DFT results

We ran HSE06 on the point defect I_Br (site 1 of 3) in CsInBr₃ (space group P1̄) (1/18 substitution) and found that its calculated widest gap near the Fermi level is 3.620 eV and its calculated gap between filled and empty levels is 3.620 eV.